DFT results

Pt3S2Se2Te2 [Cm], (010) surface, 7.7-Å-thick slab / r²SCAN (remark: doubtful: it includes the strain energy of another functional's geometry) / specific surface energy: 0.91 J/m²